Calculated properties

Cu<sub>3</sub>Ge(311) surface [Pm-3m], 6.6 Å thick film / HSE06 / density of states within about 0.2 eV of the Fermi level 0.255 states/eV per atom
RuFeIr3 [C2/m] / r2SCAN / density of states within about 0.2 eV of the Fermi level 0.907 states/eV per atom / spin polarisation near the Fermi level -3.90 % / largest spin moment on one atom 2.891 μB
W2STe3 [Pm], sheet, 2 layers / rev-vdW-DF2 / density of states within about 0.2 eV of the Fermi level 0.207 states/eV per atom
PaCl<sub>4</sub>, thin film exposing the (001) face, thickness ~8 Å, Br replacing the outermost Cl atoms / PBEsol (remark: doubtful) / density of states within about 0.2 eV of the Fermi level 1.252 states/eV per atom / spin polarisation near the Fermi level 99.76 %
V<sub>11</sub>Cr(010) surface [Cmmm], 6.3 Å thick film / SOGGA / density of states within about 0.2 eV of the Fermi level 1.588 states/eV per atom
BaZnP [C2/m] / BEEF-vdW / density of states within about 0.2 eV of the Fermi level 0.265 states/eV per atom
Au<sub>2</sub>Ga<sub>5</sub>(001) surface [C2/c], 12.3 Å thick film / PBEsol+D3(BJ) / density of states within about 0.2 eV of the Fermi level 0.317 states/eV per atom
Co<sub>4</sub>PtNi<sub>8</sub>(100) surface [C2/m], 3.9 Å thick film / PBEsol / density of states within about 0.2 eV of the Fermi level 1.484 states/eV per atom / spin polarisation near the Fermi level -75.76 % / largest spin moment on one atom 1.980 μB
Rh2B [Pnma], (010) surface, 5.7 Å film / r2SCAN+D3(BJ) / density of states within about 0.2 eV of the Fermi level 1.002 states/eV per atom
PdPtGe(10-10) surface [P6<sub>3</sub>mc], 3.5 Å thick film / r2SCAN+SOC / density of states within about 0.2 eV of the Fermi level 0.367 states/eV per atom
Nb<sub>4</sub>WSi<sub>3</sub>(101) surface [I4/mcm], 11.2 Å thick film / SCAN+rVV10 / density of states within about 0.2 eV of the Fermi level 0.493 states/eV per atom
PtPd6Au2 [C2/m] / HSE06 / density of states within about 0.2 eV of the Fermi level 0.924 states/eV per atom